We ran HSE06-D3(BJ)//r2SCAN+rVV10 on the reaction O-H* + Ta(NMe2)5 → O-Ta(NMe2)4* + HNMe2 (first ligand exchange) on a-SiO2 slab with a surface OH concentration of 4.1 per nm² (lateral cell size 1.45 nm²) (remark: one patch of a glass that a learned potential made) and found that its lowest unoccupied level of the slab (after the step, with any gaseous product gone, relative to vacuum) is -1.26 eV.